Calculated properties

Compound & Space group & Case & Method & Calculated energy band gap [eV] \\
\hline
ZrTaSi & P4/nmm & (100) surface, 5.7 Å film & r²SCAN+SOC & 0.00 \\